First-principles data

monoclinic Hf$_{4}$Zr$_{3}$N$_{8}$ (C2/m, monoclinic) by r2SCAN => magnetic moment per atom 0.00 μB/atom
monoclinic Ba(VO)$_{2}$(AsO$_{4}$)$_{2}$ (Cc, monoclinic) by r2SCAN+U (remark: the magnetic order is undecided) => magnetic moment per atom 0.00 μB/atom